Calculated properties

When wurtzite Al0.67Sc0.33N co-doped with Ca (8.33% of cation sites) and Si (8.33% of cation sites) (zero external stress, single Al24Sc16Si4Ca4N48 SQS cell, concerted ferroelectric switching via layered hexagonal geometry) is calculated with HSE06 on r²SCAN+rVV10 geometries, the theoretical band gap (at the transition state) is 2.6 eV.

When the reaction Si-O + CH3OH → Si-OCH3 + H-O of one molecule with one Si-O bond in a-SiO2 (1 OH per 6 Si, Si36O75H6 supercell) (scission of a representative 1.64 Å bond, with 4 O around the attacked silicon and 2 Si subtending 132° at the leaving oxygen) is calculated with r²SCAN+rVV10 (remark: barely checked against measurements; the glass is a bond-switching model; probably about 0.2 eV too low, to judge by coupled cluster on molecules; leaves out any barrier to the bond's final parting), the E_act with respect to the molecule's most favorable state next to the bond is 1.99 eV.

We ran binary-encounter-Bethe (BEB) theory on G0W0 levels//ωB97X-D3(BJ) on gaseous ZnEtPh (name: ethyl(phenyl)zinc) (remark: not checked against measurements) and found that its energy of the electron-impact ionisation cross-section maximum is 74 eV.

When a bilayer of HfSSe (S-Hf-Se from the bottom) on ZrS2 in AbC BcA stacking (sites lettered from the bottom, anions in capitals, strained to a common lattice) is calculated with optB86b-vdW (remark: not checked against measurements; sensitive to the choice of valence shells), the bilayer energy minus that of the AbC AbC stacking sequence is 26.36 meV per unit cell and the vertical distance between the nearest atomic planes of adjacent layers is 3.085 angstrom.

When a substrate-free ZrO2 film 6 cation layers thick, cut parallel to the (-111) plane of the monoclinic P21/c crystal (with 2 H2O taken up on each face, doped with 1 Ge for Zr per 44 Å² cell, dopants in the middle layers) is calculated with r²SCAN+rVV10 (remark: not checked against measurements; sensitive to the arrangement of H), the magnitude of the doping-induced change in the vacuum-level step is 0.00 eV.

When the band of the torsion of OH bonded to Hf (mixed with the Hf-O stretch of OH bonded to Hf; 3 modes per cell) on hydroxylated monoclinic HfO2(-111), with 2.3 terminal OH and 2.3 bridging OH per nm² (1.3 nm² cell) is calculated with r²SCAN+rVV10, the relative weight of the specified vibration in the band is 68 %.

We ran rev-vdW-DF2//r²SCAN+rVV10 on the etch step (*Ge)2(*SiCl)SiCl + Cl(g) → (*Ge)(*SiCl)SiCl2 + *Ge• (Cl• breaking the Si-Ge back bond, from the Si side; Ge in place of two of the site's Si neighbours) on silicon (100)-(2×1) with a single chlorine on each dimer atom (A = 1.18 nm² per surface cell) (remark: not checked against measurements; its electronic state is in doubt; without the halogen atom's spin-orbit coupling) and found that its reaction energy ΔEr from the isolated reactants to the product is -1.62 eV.

When thermal ALD of Rh on Rh(100) from Rh(acac)(cod), then SiH4 (doses: 10 Pa for 2 s then 100 Pa for 10 s, with 5 s purges, acac: acetylacetonate, cod: 1,5-cyclooctadiene) is calculated with a mean-field microkinetic model on r²SCAN+rVV10//rev-vdW-DF2 (worse than guessing on published processes) (remark: this model missed its lab check; the model has no sink for the precursor's carbon, so any that stays limits growth; saturation is unsure, as dense layers rebuild the surface; no growth of Rh, with solid Si favoured; that may be false, as this functional puts deposition too far uphill), the net Rh growth per cycle at 200 °C is 0.00 atoms/nm², the net Rh growth per cycle at 300 °C is 0.00 atoms/nm² and the net Rh growth per cycle at 400 °C is 0.00 atoms/nm².

We ran RPBE//r²SCAN+rVV10 on the reaction HF(g) → HF(surface, split or whole) on AlN(0001) with 75% of the surface Al atoms terminated by NH2 and 25% by NH3, after adsorption of 2.0 HF/nm² (A = 1.00 nm² per surface cell) (remark: not checked against measurements; the polar slab has an unscreened field) and found that its mean ΔE_rxn from zero up to this coverage is -1.76 eV and its mean reaction energy between 1.0 nm⁻² and this coverage is -1.76 eV.

When the gas-phase dissociation AsH2(hmds) → AsH(hmds) + H (hmds: bis(trimethylsilyl)amido) is calculated with ωB97M-V//ωB97X-D3(BJ) (remark: not checked against measurements), the bond strength (BDE, 0 K) is 2.83 eV.

We ran rev-vdW-DF2 on the band of the Si-N stretch of NH bonded to Ru and Si (one mode per cell) at the reacting site after the step N-H* + RuCp2 → N-Ru(C5H5)* + CpH on β-Si3N4(0001) with 6.0 NH2/nm² and 6.0 NH/nm² (A_cell = 1.5 nm²) (remark: such values missed their lab check in r2SCAN+rVV10; the product may have lower forms) and found that its vibrational frequency in the harmonic approximation is 860 cm-1.

We ran RPBE+D4 on interstitial N at the coincidence interface of B20 CoSi(001) with two sheets of graphene (one solute per 0.77 nm² of interface, 4:15 surface-cell match, rotation angle 15°, graphene under 0.8% and -3% in-plane strain) (remark: the same calculation in r2SCAN missed its lab check; an idealized interface, with no sites tried inside the graphene; the interface was relaxed in a higher electronic state; the host has moments that may be an artifact) and found that its Rice-Wang strengthening potency per solute atom for solute remaining on graphene after fracture (negative for an embrittler) is 4.38 eV.

When the step CH2OH* → CH2* + OH* on the (001) surface of η2-CuAl (b < c < a) with Al/Cu termination is calculated with harmonic transition-state theory on optB88-vdW//rev-vdW-DF2 (remark: the same calculation in rev-vdW-DF2 missed its lab check on barriers), the log10 k_fwd (s⁻¹) at 200 °C is 8.6, the log10 k_fwd (s⁻¹) at 300 °C is 9.6, the log10 k_fwd (s⁻¹) at 400 °C is 10.3 and the log10 of the backward rate constant in site⁻¹ s⁻¹ at 300 °C and unit coverages is -2.4.

When the aqueous conversion of [Mg(C2H5O7P2)(H2O)4]⁻ (octahedral, singlet, ligand bound by 2 phosphoryl O, protonated at alcohol O and phosphoryl O) to [Mg(C2H5O7P2)(H2O)4]⁻ (octahedral, singlet, ligand bound by 1 alcohol OH and 1 phosphoryl O, protonated at coordinated alcohol O and phosphoryl O) (ligand, in any protonation state: 1-hydroxyethane-1,1-diphosphonate) is calculated with ωB97M-V/SMD//B3LYP-D4 with 12 explicit outer waters and a learned potential's vibrations (remark: not checked against measurements; unsure by about 10 kJ/mol), the standard ΔG at 25 °C is 3.0 kJ/mol.

When an O vacancy near the interface of SiO2 on the polar faces of 4H-SiC (2.6 Å into the amorphous SiO2 from interface 2, the C face, (000-1), of 4H-SiC against SiO2, total charge 0, reaction: Si-Si + H2O → Si-OH + H-Si) is calculated with r²SCAN (remark: one path at one site in one model; the top is that of the reactants' approach, before the bond breaks; the bond breaks after this top; not checked against measurements), the TS energy referenced to the separated reactants, neutral site and gas-phase H2O is 0.77 eV.

We ran LAK on r²SCAN geometries on the metal atom (of those within 4 Å) whose 1s level changes most at an O vacancy (charge +2) in amorphous In-Zn oxide (In:Zn = 1:2) (remark: such values missed their lab check, which had only other elements; a learned potential made the glass; some sites aren't minima in HSE06; some sites include a lasting rearrangement of the glass) and found that its absolute value of C_Q(¹¹⁵In), averaged over 9 In-occupied sites is 244 MHz, its lowest absolute value of C_Q(¹¹⁵In) across 9 sites occupied by indium is 145 MHz, its maximum magnitude of the ¹¹⁵In quadrupolar coupling constant C_Q over 9 In sites is 346 MHz and its SD (1σ) of abs(C_Q) for ¹¹⁵In over 9 In sites is 67 MHz.

When an O atom (bonded to 2 Si at 1.62 Å with an angle of 116°; 3.7 Å from the defect's centre; 1.7 Å into the amorphous SiO2 from the interface) at an O vacancy (charge +2; 0.6 Å into the amorphous SiO2 from the interface) in a stack of orthorhombic Hf0.5Zr0.5O2(100) on amorphous SiO2 is calculated with HSE06 ΔSCF (remark: atoms' shifts narrowly missed their lab check; one small model of the interface; the alloy is an ordered stand-in; includes a wider rearrangement of the stack; atoms move off their sites), the ΔBE (O 1s, same atom, with defect minus without) is 2.41 eV.

When Si on one Ru site paired with F displaced from the center of a second, vacant Ru site in hexagonal Ru (P63/mmc) (supercell of 96 sites, pair distance 2.38 Å, ideal sites 2.65 Å apart, no shared host neighbours, F with 2 neighbouring Ru) is calculated with r²SCAN, the d_min(F-Ru) is 2.12 angstrom and the distance of the fluorine atom from its nominal lattice position is 0.75 angstrom.

We ran a mean-field microkinetic model on optB88-vdW//rev-vdW-DF2 (worse than guessing on published processes) on thermal ALD of NiSi on Ni/Si-terminated NiSi(010) (axes b < a < c) from NiCp(NO), then SiH3Cl (doses: 10 Pa for 2 s then 100 Pa for 10 s, with 5 s purges) (remark: this model missed its lab check; growth from the precursor alone may be false; the model has no sink for the precursor's carbon, so any that stays limits growth; no growth of NiSi, with solid Si3N4 favoured; that may be false, as this functional puts deposition too far uphill) and found that its net Ni growth per cycle at 100 °C is 0.00 atoms/nm², its net Si growth per cycle at 100 °C is 0.00 atoms/nm², its net Ni growth per cycle at 200 °C is 0.00 atoms/nm², its net Si growth per cycle at 200 °C is 0.00 atoms/nm², its net Ni growth per cycle at 300 °C is 0.00 atoms/nm² and its net Si growth per cycle at 300 °C is 0.00 atoms/nm².

We ran RPBE on r²SCAN geometries on Na at an interstitial site in hexagonal AlNTi2 (P63/mmc) (remark: not checked against measurements) and found that its Na defect formation energy (reference: elemental bulk Na) is 4.83 eV.

We ran PBEsol on HSE06 geometries on N incorporated on the O sublattice paired with Ag incorporated on the Zn sublattice in B4 OZn (charge -1, spin 1/2, about C3v symmetry, nucleus: O with 4 Zn at 1.95 to 2.02 Å, 3.08 Å from the atom with the most spin, mean of 3 alike) and found that its isotropic hyperfine interaction with the oxygen-17 nucleus is -11.2 MHz, its axial component of the ¹⁷O hyperfine tensor, (A∥ − A_iso)/2 is -3.39 MHz, its nuclear quadrupole coupling constant of ¹⁷O is 0.48 MHz and its Voronoi spin population of the atom is 0.021 electrons.

When a lone Co adatom on the Pd-alloyed Al(111) surface, with Pd in 25% of top-layer sites is calculated with r²SCAN+rVV10 (remark: the adatom is metastable, as it's lower once it enters or rearranges the surface; functionals disagree on its spin; the added element's arrangement is assumed), the nearest-neighbor Al distance at the lowest-energy site is 2.26 angstrom, the had at the global-minimum site (zero at the clean surface's outermost atom) is 1.56 angstrom and the absolute value of the Hirshfeld-projected spin moment on the adatom, most stable site is 1.08 μ_B.

We ran r²SCAN on diffusion of interstitial P in hexagonal AlCTi2 (P63/mmc) (remark: not checked against measurements) and found that its migration energy for three-dimensional diffusion excluding zero-point energy is 5.66 eV and its migration energy for three-dimensional diffusion including zero-point energy is 5.65 eV.

When Al at an interstitial site in ZB InP (net charge +2, 1 unpaired e⁻, 1E20 defects/cc, free-carrier scattering omitted) is calculated with HSE06 (partly with r²SCAN force constants) + T-matrix and Boltzmann transport (remark: the same calculation in r2SCAN missed its lab check on dopants that give free carriers; the defect's scattering is probably a little low; leaves out scattering by the defect's spin or reorientation), the average defect scattering rate of 0.5 THz phonons from the force-constant difference alone is 0.0084 ns⁻¹, the average defect scattering rate of 1 THz phonons from the force-constant difference alone is 0.40 ns⁻¹, the average defect scattering rate of 1.5 THz phonons from the force-constant difference alone is 12 ns⁻¹, the average defect scattering rate of 2 THz phonons from the force-constant difference alone is 65 ns⁻¹ and the average defect scattering rate of 3 THz phonons from the force-constant difference alone is 71 ns⁻¹.